Simulation summary

In₂AlN₃ in Imm2, (132) facet
functional: r2SCAN+rVV10
specific surface energy: 1.97 J/m²

FePd₄ in I4/m
functional: r²SCAN
volume per atom: 14.6 Å³ per atom